Calculated properties

r2SCAN+rVV10 on rev-vdW-DF2 geometries gives an ordered monolayer of the phosphonic acid C8H19O3P (R-PO(OH)2 → RPO3H* + H*, R = octyl, H* on a surface anion) on pristine α-Al2O3(1-102) (coverage 4.11 molecules nm⁻², 1 per surface cell) (remark: not checked against measurements) a reaction energy per molecule (from the uncoated surface and the gas, negative if favourable) of -4.95 eV. optB88-vdW on rev-vdW-DF2 geometries predicts that an ordered monolayer of the phosphonic acid C6H6F9O3P (R-PO(OH)2 → RPO3H* + H*, R = 1H,1H,2H,2H-perfluorohexyl, H* on a surface anion) on bare monoclinic ZrO2(-111) substrate (coverage 3.38 molecules nm⁻², 3 per surface cell) (remark: not checked against measurements) has a reaction energy per molecule (from the uncoated surface and the gas, negative if favourable) of -3.82 eV.